| crystal | system | theory | remark | electron affinity [eV] |
|---|---|---|---|---|
| SbBiSeTe2 | two-dimensional crystal, two layers, parallel, Te over Te | HSE06 | doubtful | 4.24 |
| indium(II) selenide | two-dimensional crystal | PBEsol+D3(BJ) | - | 4.24 |